First-principles data

BeZnO₂ (P3m1); DFT-r2SCAN; calculated largest spacing between adjacent energy levels near the Fermi level: 1.491 eV; calculated HOMO-LUMO gap: 1.491 eV